Relaxed structures from a DFT study of Al on B's site next to O on N's site in BN (P63/mmc); at the measured lattice

They can include metastable forms, forms that only their symmetry keeps from distorting, and reference structures, such as a clean host or a free molecule. Many lattices were held, and may come from another functional. Learned potentials proposed many of the starting structures, and made any amorphous part.

A supercell with the defect (1 Al, 83 B, 83 N and 1 O atoms, charge +1), relaxed in r2SCAN:
168
Lattice="-8.764 6.5056 -6.661 -8.764 6.5056 6.661 8.764 6.5056 -6.661" pbc="T T T"
N -1.195 13.886 -11.942
N 0.062 10.081 -8.357
B -2.442 11.528 -8.355
B 0.06 11.527 -8.352
N -1.19 12.25 -8.359
B -1.19 13.695 -8.354
B -6.196 9.364 -8.332
B -3.693 9.359 -8.337
B -1.191 9.358 -8.344
B 1.314 9.358 -8.34
B 3.818 9.362 -8.337
N -4.946 10.083 -8.332
N -2.442 10.081 -8.348
N 2.567 10.082 -8.342
B -4.944 11.529 -8.339
N -6.197 12.253 -8.33
N -3.693 12.25 -8.349
B -6.193 13.696 -8.335
B -3.691 13.695 -8.347
N -4.944 14.419 -8.336
N -2.441 14.419 -8.347
B -4.938 15.862 -8.333
N -6.195 16.588 -8.327
O -8.57 17.98 -5.272
B -7.381 5.779 -5.09
B 5.003 5.756 -5.087
N -7.47 7.208 -5.083
N 5.054 7.221 -5.084
B -8.718 8.007 -5.086
B 6.299 7.996 -5.089
N -9.962 15.91 -5.077
B -8.678 16.546 -5.085
N -6.181 5.042 -4.993
N -3.697 5.047 -4.98
N -1.207 5.047 -4.984
N 1.281 5.048 -4.964
N 3.76 5.044 -4.952
B -4.93 5.777 -4.983
B -2.449 5.773 -4.985
B 0.039 5.773 -4.979
B 2.525 5.774 -4.96
N -4.956 7.217 -4.994
N -2.455 7.217 -4.986
N 0.044 7.218 -4.982
N 2.545 7.22 -4.984
B -6.205 7.942 -5.013
B -3.702 7.942 -4.989
B -1.204 7.94 -4.987
B 1.295 7.941 -4.984
B 3.801 7.943 -5.009
N -6.208 9.385 -4.981
N -3.705 9.384 -4.988
N -1.205 9.385 -4.986
N 1.294 9.386 -4.984
N 3.799 9.392 -4.979
B -4.954 10.106 -4.982
B -2.454 10.107 -4.989
B 0.045 10.107 -4.985
B 2.546 10.108 -4.978
N -7.454 11.571 -4.951
N -4.954 11.551 -4.976
N -2.455 11.552 -4.98
N 0.043 11.552 -4.974
B -8.712 12.286 -4.954
B -6.2 12.278 -4.967
B -3.704 12.273 -4.983
B -1.206 12.275 -4.988
N -8.711 13.732 -4.974
N -6.199 13.72 -4.969
N -3.703 13.719 -4.981
N -1.207 13.719 -4.978
B -9.967 14.449 -4.998
B -7.449 14.425 -4.97
B -4.948 14.44 -4.978
B -2.454 14.444 -4.985
N -7.439 15.875 -4.988
N -4.947 15.887 -4.98
B -6.184 16.603 -4.988
N -8.699 9.432 -4.941
B -9.97 10.135 -4.943
B -7.45 10.132 -4.949
N -9.967 11.575 -4.946
B -2.442 2.867 -1.679
B 0.064 2.868 -1.678
N -3.693 3.579 -1.678
N -1.19 3.581 -1.673
N 1.314 3.58 -1.673
B -6.199 5.022 -1.68
B -3.695 5.026 -1.671
B -1.19 5.029 -1.667
B 1.316 5.027 -1.669
N -7.45 5.744 -1.697
N -4.947 5.746 -1.674
N -2.442 5.749 -1.666
N 0.062 5.749 -1.664
B -7.452 7.191 -1.684
B -4.95 7.19 -1.673
B -2.445 7.192 -1.669
B 0.064 7.192 -1.668
N -8.702 7.913 -1.686
N -6.199 7.914 -1.676
N -3.696 7.915 -1.675
N -1.19 7.917 -1.666
N 1.316 7.915 -1.671
B -11.203 9.357 -1.673
B -8.703 9.358 -1.671
B -6.203 9.358 -1.67
B -3.704 9.354 -1.677
B -1.192 9.353 -1.658
B 1.326 9.353 -1.672
N -12.456 10.082 -1.665
N -9.953 10.082 -1.663
N -7.45 10.082 -1.665
N -4.947 10.083 -1.673
N -2.442 10.083 -1.661
B -14.948 11.523 -1.67
B -12.453 11.525 -1.663
B -9.953 11.526 -1.657
B -7.452 11.526 -1.663
B -4.955 11.525 -1.676
N -13.709 12.25 -1.665
N -11.205 12.25 -1.657
N -8.702 12.25 -1.658
N -6.198 12.251 -1.672
N -3.693 12.251 -1.665
B -13.706 13.697 -1.666
B -11.205 13.695 -1.663
B -8.702 13.695 -1.664
B -6.2 13.696 -1.671
B -3.7 13.702 -1.666
N -14.963 14.42 -1.667
N -12.459 14.419 -1.665
N -9.954 14.419 -1.67
N -7.449 14.419 -1.672
N -4.944 14.42 -1.678
N -2.441 14.422 -1.667
N 0.064 10.084 -1.641
B -2.477 11.508 -1.59
B 0.096 11.511 -1.596
B -1.189 13.74 -1.593
N -1.186 12.252 -1.326
Al -1.228 12.291 0.683
N -2.591 11.471 1.389
B -2.515 10.083 1.581
N -2.47 2.923 1.712
B -3.721 3.627 1.709
N -6.221 5.047 1.691
N -3.716 5.067 1.712
B -7.47 5.77 1.685
B -4.973 5.773 1.702
B -2.459 5.784 1.71
N -7.474 7.213 1.691
N -4.976 7.211 1.711
N -2.457 7.228 1.695
B -8.721 7.939 1.682
B -6.225 7.937 1.703
B -3.727 7.925 1.717
N -11.218 9.383 1.677
N -8.724 9.382 1.685
N -6.232 9.38 1.709
N -3.741 9.356 1.722
B -12.46 10.108 1.679
B -9.969 10.108 1.677
B -7.477 10.108 1.696
B -4.986 10.102 1.714
N -7.449 5.746 5.019
B -7.442 7.199 5.001
N -8.701 7.917 4.996
